Computed values

## In4PSb3 (R3m), neutral Sb vacancy (site 2 of 3), calculated in a cell of 32 atoms
r2SCAN meta-GGA results
mean radial displacement of the defect's first coordination shell (positive outward): -0.216 Å
maximum atomic displacement in the host lattice: 0.405 Å